monoclinic InGa3P2As2 (Cm) by PBEsol+D3(BJ) (remark: doubtful: it includes the strain energy of another functional's geometry) → E_f -0.26 eV/atom
monoclinic AuSnAs (C2) by GGA-PBEsol → E_f -0.08 eV/atom
trigonal Ni5PdIn9 (P31m) by AM05 (remark: doubtful: it includes the strain energy of another functional's geometry) → E_f -0.18 eV/atom
tetragonal Ir3NiCu2 (P4mm) by r²SCAN → E_f 0.08 eV/atom
chalcopyrite copper aluminum diselenide by HSE → E_f -0.82 eV/atom
monoclinic Cs2Ba2STe2 (C2/m) by MACE-MPA-0+D3(BJ) (machine-learned potential) → E_f -1.41 eV/atom
Zn4As (Pm-3m) by HSE (remark: doubtful: it includes the strain energy of another functional's geometry) → E_f 0.46 eV/atom
orthorhombic Au2Cu (Cmmm) by LAK (remark: doubtful: it includes the strain energy of another functional's geometry) → E_f 0.02 eV/atom
Cu2CoSiSe4 (Pmn21) by GGA-PBEsol (remark: not the ground state) → E_f -0.20 eV/atom
Rh3Zn2In (P4/mmm) by LDA → E_f -0.41 eV/atom
rhombohedral Zr4C2NO (R-3m) by SevenNet-l3i5 (machine-learned potential) → E_f -1.54 eV/atom
cubic La3Au3Bi4 (I-43d) by MACE-MPA-0 (machine-learned potential) → E_f -0.84 eV/atom
orthorhombic RuRh4Si5 (Cmmm) by vdW-DF2 (remark: doubtful: it includes the strain energy of another functional's geometry) → E_f -0.08 eV/atom
rhombohedral Hf3Fe4In (R-3m) by vdW-DF2 → E_f -0.20 eV/atom
tetragonal In3Ga2P5 (I-4m2) by MACE-MPA-0 (machine-learned potential) → E_f -0.29 eV/atom
triclinic InC4O2F2 (P-1) by rev-vdW-DF2 → E_f -0.85 eV/atom